| Crystal | System | Functional | Wiberg bond order from Zn to the ligand's phosphoryl O | Lowest Zn–H2O bond order (Wiberg) | Highest Wiberg bond index (WBI) between Zn and a coordinated water molecule |
|---|---|---|---|---|---|
| aqueous [Zn(C2H6O7P2)(H2O)4] | octahedral, singlet, ligand bound by 2 phosphoryl O, protonated at alcohol O and phosphoryl O ×2; ligand, in any protonation state: 1-hydroxyethane-1,1-diphosphonate | ωB97M-V/SMD//B3LYP-D4 with no outer waters | 0.12 | 0.10 | 0.11 |